Computed values

Compound, Symmetry, System, Theory, Remark, Average DOS within approximately ±0.4 eV of the Fermi level [states/eV per atom]
TiV3O6, R3m, "Co substituting for V (site 1 of 3), 1 in 9", r2SCAN, "doubtful: the cells may be in different spin or electronic states, so their differences needn't come from the stated change", 0.273
Ca2Pt6Si3, "P31m, trigonal", -, r²SCAN+SOC, -, 0.368
Y2NiPdSi, "Cm, monoclinic", -, LAK, -, 0.600
Y8GeAs3Te3, R-3m, "neutral C interstitial, 30-atom cell", HSE06, -, 0.265